DFT results

(0001) face of beta-Si3N4 carrying 6.0 OH and 6.0 NH groups per square nanometer, etch step (*N)SiF3 + HF(g) + NH3(g) → *NH + NH3(g) + SiF4(g) (HF breaking the last Si-N back bond, with NH3 as the proton's relay; once the site has reacted with 2 HF), 1.50 nm² cell by r²SCAN+rVV10 (remark: the surface is metastable, as it has a lower form) -> length of the new nitrogen–hydrogen bond in the reaction product 1.01 angstrom
(10-10) surface of GaN with one NH2 bonded to each outermost gallium atom and one H to each outermost nitrogen atom, etch step *NH + HCl(g) → Cl (on 1 Ga) + *NH-H (HCl splitting its H-Cl bond), 0.99 nm² cell by r²SCAN+rVV10 -> length of the new nitrogen–hydrogen bond in the reaction product 1.02 angstrom
amorphous SiO2 with 4.1 OH per nm², reaction APTES → SiC9H23NO3(H)* (in which the surface's O-H bond parts, with what it took from the surface in brackets; APTES = (3-aminopropyl)triethoxysilane), 1.45 nm² cell by r²SCAN+rVV10 (remark: one patch of a glass that a learned potential made; the slab has a lower form) -> d_N-H (new bond, product state) 1.11 angstrom